{"formula": "trigonal Se", "sg": "P3121", "case": "-2% biaxial strain in the (0001) plane", "measured": "unstrained Se (P3121): electron mobility = 2 cm²/(V s) (293 K); unstrained Se (metallic, P3121): hole mobility = 5 cm²/(V s)", "xc": "PBEsol on HSE06 bands + SOC", "300 K electron mobility averaged over x, y and z [cm2/V·s]": 425.5, "electron mobility μ_n (avg. in strained plane, T = 300 K) [cm2/V·s]": 288.1, "electron mobility μ_⊥ (perpendicular to the strained plane, T = 300 K) [cm2/V·s]": 700.3, "isotropically averaged hole mobility (T = 300 K) [cm2/V·s]": 55.43, "mean μ_p within the strained plane at T = 300 K [cm2/V·s]": 34.89, "out-of-plane hole mobility at 300 K (normal to the strain plane) [cm2/V·s]": 96.50}
{"formula": "Ga₂STe₂", "sg": "Imm2", "xc": "PBEsol on HSE06 bands + SOC", "300 K electron mobility averaged over x, y and z [cm2/V·s]": 129.6, "isotropically averaged hole mobility (T = 300 K) [cm2/V·s]": 81.60}
{"formula": "BeCdSe₂", "sg": "P4̄m2", "case": "-0.5% equibiaxial strain in (001)", "xc": "PBEsol on HSE06 bands + SOC", "300 K electron mobility averaged over x, y and z [cm2/V·s]": 485.6, "electron mobility μ_n (avg. in strained plane, T = 300 K) [cm2/V·s]": 485.8, "electron mobility μ_⊥ (perpendicular to the strained plane, T = 300 K) [cm2/V·s]": 485.0, "isotropically averaged hole mobility (T = 300 K) [cm2/V·s]": 108.5, "mean μ_p within the strained plane at T = 300 K [cm2/V·s]": 118.9, "out-of-plane hole mobility at 300 K (normal to the strain plane) [cm2/V·s]": 87.86}
{"formula": "ordered Si₀.₅Ge₀.₅", "sg": "P4₃22", "case": "[001] axis strained uniaxially by -1.2%", "xc": "PBEsol on HSE06 bands + SOC", "remark": "doubtful", "300 K electron mobility averaged over x, y and z [cm2/V·s]": 721.2, "μ_e along the stress axis at 300 K [cm2/V·s]": 162.1, "electron mobility μ_e at 300 K averaged over directions normal to the stress axis [cm2/V·s]": 1001, "isotropically averaged hole mobility (T = 300 K) [cm2/V·s]": 6268, "μ_h along the stress axis at 300 K [cm2/V·s]": 8621, "average μ_h normal to the stress axis at 300 K [cm2/V·s]": 5092}